rev-vdW-DF2 predicts that Sb in place of one Si atom in the top plane of the Ni/Si-terminated NiSi(010) surface (axes b < a < c) has a perpendicular height of antimony measured from the outermost atoms of the clean surface of 0.57 angstrom, an off-site relaxation distance of antimony of 0.62 angstrom, a closest antimony–nickel contact distance of 2.55 angstrom, a closest antimony–silicon contact distance of 3.06 angstrom, a partial charge on Sb from Bader analysis of 0.18 e and a Δr_max (host atoms) of 0.06 angstrom.